formula, symmetry, functional, E_g(HSE06) − E_g(HSE06+SOC) [eV]
BiGa15N16, P3m1, HSE06 with spin-orbit coupling, 0.02